transition-state theory on optB88-vdW//r²SCAN+rVV10 predicts that MoCl5 adsorbed on a full inhibitor layer of trimethoxy(phenyl)silane (bound by SiPh(OMe)3 + H* → SiC8H11O2* + CH4O; 1.8 per nm²), less one molecule per cell, on amorphous Al2O3 with 7.2 OH per nm² (1.11 nm² cell, gas at 10 Pa) (remark: not checked against measurements; one patch of a glass that a learned potential made; the slab has a lower form; with estimated vibrations) has a log10(equilibrium coverage) of the molecularly adsorbed species at 400 °C, as a fraction of sites and with reactions neglected of -1.3.
transition-state theory on rev-vdW-DF2//r²SCAN+rVV10 gives tricarbonyl(1,3-cyclohexadiene)ruthenium adsorbed on a full inhibitor layer of acetic acid (bound by AcOH → C2H3O2* + ½ H2; 6.7 per nm²), less one molecule per cell, on bare copper(111) (surface cell area 1.48 nm², p = 10 Pa) (remark: not checked against measurements; with estimated vibrations) a log10(equilibrium coverage) of the molecularly adsorbed species at 250 °C, as a fraction of sites and with reactions neglected of -9.8.